DFT results

HSE gives a vacancy of Ge next to a vacancy of Si in zinc-blende SiGe (F-43m) (an ordered alloy) (remark: v_Ge–v_Si can rearrange into a lower defect) a transition level above valence band (-1/-2) of 0.67 eV, a transition level below conduction band (-1/-2) of 0.43 eV, a transition level above valence band (-2/-3) of 1.04 eV and a transition level below conduction band (-2/-3) of 0.06 eV.
r²SCAN+rVV10 with HSE06 band edges gives a Se_i center in ordered MgTe0.25Se0.75 (R3m, rhombohedral) (remark: further charges may be stable) a zero phonon line (hole capture at charge -1) of 2.00 eV, a relaxation energy (hole capture at charge -1) of 1.29 eV, a mean phonon energy (hole capture at charge -1) of 17 meV, a lower bound on the Huang Rhys factor (hole capture at charge -1) of 75.1, a classical barrier to nonradiative capture (hole capture at charge -1) of 0.10 eV and an emission peak if radiative (hole capture at charge -1) of 0.71 eV.
r²SCAN gives CuMn3P4O16(011) surface (Pm, monoclinic) (terminated by O over O, P, 2 O and Mn) a work function of 7.56 eV.
r²SCAN+rVV10 with HSE06 band edges gives a Sb_Ag center in Ag3SbSe4 (Pmn2_1, orthorhombic) (site 2a at 0 0.16 0) (remark: further charges may be stable; From another starting structure this defect rearranged the whole cell, so a lower form exists, its energies are upper limits, and its levels may be wrong) a transition level above valence band (+2/+1) of 0.82 eV, a transition level below conduction band (+2/+1) of 0.06 eV, a transition level above valence band (+1/0) of 0.86 eV and a transition level below conduction band (+1/0) of 0.02 eV.
r²SCAN+rVV10 predicts that the (100) surface of rock-salt PbTe (Fm-3m) (ending in PbTe over PbTe, from the bulk band edges) has an electron affinity of 3.81 eV. Experiment gives PbTe (Fm-3m) an electron affinity of 4.7 eV.
DD-RSH-CAM predicts that a H_i center in Y2SrS4 (Pnma, orthorhombic) has a transition level above valence band (+1/-1) of 2.27 eV and a transition level below conduction band (+1/-1) of 1.01 eV.
r²SCAN with HSE06 band edges gives ordered Mg0.75Zn0.25O (Cmmm, orthorhombic) (remark: only lower bounds) a p type limit above valence band of 0.47 eV and a n type limit below conduction band of 1.12 eV.
RPA+ on HSE06's orbitals gives interstitial Pd (Pd_i) diffusion in silicon carbide (SiC) (3C, +1 charge state, unpaired electrons: 1) (remark: The program warned of lost_moment; this method missed its lab check) a migration barrier (in all three dimensions) of 1.53 eV.